Formula  Symmetry  Functional  Refractive index at long wavelengths  Electronic permittivity  Refractive index at 589 nm  Birefringence at long wavelengths  Birefringence at 589 nm  Onset of direct absorption at 1 per μm [eV]
CuNiF5  Immm  r²SCAN+U shifted to the HSE06 gap  1.95  3.78  2.21  0.272  0.523  2.75